Simulation summary

Compound, Space group, System, Method, Remark, Result
Zr2PtNi2, P4/mbm, "(100) facet, 6.9 Å thick film", PBEsol, -, vacuum work function 3.64 eV
hexagonal CoS, -, -, r²SCAN+rVV10, -, density of states within about 0.2 eV of the Fermi energy 0.563 states/eV per atom; average electron speed at the Fermi level 3.750 10⁵ m/s
AgCu3Ni2Sn2, R-3m, "(11-20) facet, 4.3 Å thick film", HSE06, doubtful, vacuum work function 4.43 eV
HfTiMoNi, F-43m, "neutral Ni-on-Ti antisite, 32-atom cell", r²SCAN+rVV10, -, density of states within about 0.4 eV of the Fermi energy 0.693 states/eV per atom